Task: estimate the DD-PBE0 on HSE06 geometries result for Mg on B's site in BN in F-43m (charge 0, spin 1/2, about C3v symmetry, nucleus: B with 4 N at 1.53 to 1.57 Å, 1.53 Å from the atom with the most spin, mean of 3 alike).
Answer: isotropic ¹¹B hyperfine coupling a -17.0 MHz, axial ¹¹B hyperfine coupling b (A∥ = a + 2b) 1.57 MHz, quadrupole coupling eQVzz/h of ¹¹B 0.40 MHz and net spin on the atom (in its Voronoi cell) -0.005 electrons